HSE06 hybrid DFT predicts that calcite-type InBO$_{3}$ [R-3c] (temperature: 300) has a lattice thermal conductivity in its best direction at 300 K by the Boltzmann equation in HSE06 of 16.06 W/(m K), a mean lattice thermal conductivity with one isotope of each element at 300 K by the Boltzmann equation in HSE06 of 16.16 W/(m K), a share of the heat-carrying phonons' scattering that is by four-phonon collisions at 300 K by the Boltzmann equation in HSE06 of 4.7 %, a free path beyond which half of the heat is carried at 300 K by the Boltzmann equation in HSE06 of 51.4 nm, a lattice thermal conductivity along a at 300 K by the Boltzmann equation in HSE06 of 15.95 W/(m K) and a lattice thermal conductivity along b at 300 K by the Boltzmann equation in HSE06 of 15.95 W/(m K).